Computed values

| formula | theory | nearest-neighbour Si_ads–W_surf distance [angstrom] | nearest-neighbour H_ads–W_surf distance [angstrom] | longest Si-H bond length in the adsorbate [angstrom] |
|---|---|---|---|---|
| SiH4 adsorbed on W(110) | rev-vdW-DF2 | 2.52 | 1.82 | 1.76 |